Simulation summary

Q: What does DFT (PBEsol) give for the intermetallic MgTbNi (001) surface (space group Cmcm) (3.9 Å thick layer)?
A: The workfunction is 3.28 eV.

Task: estimate the DFT (r2SCAN) result for CsLi3Ta2Nb2S12 (space group C2/m).
Answer: cell volume per atom 20.0 Å^3/atom

Q: What does DFT (PBEsol) give for intermetallic Fe25Ir2 (space group I4/mmm) (middle dopant–dopant configuration)?
A: The DOS within ~0.4 eV of EF is 1.571 states/eV per atom.

Q: What does DFT (PBEsol) give for intermetallic Ag5CuSn2 (space group Fmm2)?
A: The DOS within ~0.4 eV of EF is 0.268 states/eV per atom.

Q: What does DFT (PBEsol) give for a (001)-oriented film of intermetallic RhPt2Bi4 (ca. 12 Å thick, in the ordered crystal's own setting)?
A: The DOS within ~0.2 eV of EF is 0.587 states/eV per atom.

Task: estimate the SevenNet-l3i5 (machine-learned potential) result for Pd substituting for Co in Ir2CoPt (space group P4mm) (1 in 8).
Answer: ΔE_sub 0.42 eV

Task: estimate the r2SCAN+D3(BJ) result for Cl on the S site (site 4 of 7) in NbW3S7Se (space group Cm) (1 of 14 replaced).
Answer: DOS within ~0.4 eV of EF 0.171 states/eV per atom

Task: estimate the DFT (r2SCAN) result for neutral antisite Au on the Sc sublattice in intermetallic Mg3Sc2Au2Zn (space group P-4m2) (32 atoms per supercell).
Answer: mean outward relaxation of the nearest neighbours around the defect -0.010 angstrom and maximum change in position of a host atom 0.630 angstrom

Q: What does DFT (PBEsol) give for Y6AsBi5 (space group C2/m)?
A: The heat of formation is -1.06 eV atom⁻¹.

Task: estimate the r2SCAN+SOC result for the tantalum vanadium molybdenum carbide TaVMoC2 (space group R3m).
Answer: cell volume per atom 11.4 Å^3/atom

Task: estimate the HSE06+D3(BJ) result for NbMoS3Se (space group P1).
Answer: DOS within ~0.4 eV of EF 0.289 states/eV per atom

Q: What does DFT (PBEsol) give for intermetallic NbNi5 (space group F-43m)?
A: The DOS within ~0.4 eV of EF is 0.973 states/eV per atom.

Task: estimate the DFT (PBEsol) result for the (010) surface of BaSnO3 (space group C2/c) (10.4 Å film).
Answer: calculated band-gap energy 1.67 eV
Experimentally, bulk BaSnO3 (perovskite, Pm-3m) has a band gap of 3.1 eV.

Q: What does DFT (PBEsol) give for the B5PAs3Sb (11-20) surface (space group R3m) (6.8 Å thick layer)?
A: The surface energy σ is 1.48 J/m².

Task: estimate the DFT (r2SCAN) result for Sn on the Ti site in intermetallic TiPd2 (space group I4/mmm) (1 of 9 replaced).
Answer: ΔE_sub 0.45 eV

Task: estimate the DFT (r2SCAN) result for Hf12CoPt3 (space group Fm-3).
Answer: density ρ 15.11 g/cm³, mean nearest-neighbor separation 2.747 angstrom, lattice constant a 10.70 angstrom, mean bond length at the Pt site for 12-fold coordination 2.999 angstrom and mean bond length at the Co site for 12-fold coordination 2.965 angstrom